{"compound": "CH₃C(CH₂)OH* on Rh(111)", "method": "rev-vdW-DF2", "nearest-neighbour C_ads–Rh_surf distance [Å]": 2.11, "nearest-neighbour O_ads–Rh_surf distance [Å]": 2.25, "d_max(C-C) within the adsorbate [Å]": 1.51, "d(C–O) in the adsorbate [Å]": 1.46}